Calculated properties

Formula; Case; Functional; Zero-point correction to the activation barrier (from the adsorbed state) [eV]; Zero-point correction to the transition-state energy (relative to the separated reactants) [eV]; Zero-point correction to the adsorption energy before reaction [eV]; Zero-point correction to the reaction energy (from the separated reactants to the product) [eV]
silanol-terminated alpha-cristobalite SiO2 (101) surface, 4.9 OH nm⁻², all single silanols; "etch step (*CH2)2(*O)SiF + HCl(g) → (*CH2)(*O)SiClF + *CH3 (HCl breaking the Si-C back bond; CH2 in place of two of the site's O neighbours), 1.63 nm² slab cell"; r²SCAN+rVV10; 0.05; 0.11; 0.06; 0.18
H-terminated Si(100)-(2×1) (one H per dimer atom); etch step (*Si)2(*SiH)Si(OCH3) + HF(g) → (*Si)2SiF(OCH3) + *SiH2 (HF breaking the Si-Si dimer bond), A_cell = 1.18 nm²; r²SCAN+rVV10; -0.16; -0.08; 0.08; 0.03